With r²SCAN, we obtain for an ordered substitutional alloy with Ti occupying 1/16 of the Si sites in Si (silicon) (No. 227) (electrically neutral F-43m cell of Si₁₅Ti, shear loading along [11-2] on (111), fully relaxed apart from the imposed shear) (remark: the structure may change to another form before the highest stress) a τ_true(γ = 21%) of 6.17 GPa, a τ_true(γ = 21.4%) of 6.10 GPa, a τ_true(γ = 21.8%) of 6.11 GPa, a τ_true(γ = 22.5%) of 6.19 GPa, a τ_true(γ = 23.5%) of 6.20 GPa and a τ_true(γ = 24.5%) of 6.21 GPa.

Calculations on an ordered alloy with B on 1 of 8 Al sites in AlN (P63mc) (wurtzite structure, neutral Al7BN8 cell of symmetry P3m1, in shear on (10-10) along [-12-10], other stresses relaxed) with GGA-PBEsol yield a τ_true(γ = 1.4%) of 1.81 GPa, a τ_true(γ = 3.5%) of 4.47 GPa, a τ_true(γ = 7%) of 8.63 GPa, a τ_true(γ = 10.5%) of 12.2 GPa, a τ_true(γ = 14%) of 15.0 GPa and a τ_true(γ = 17.5%) of 16.8 GPa.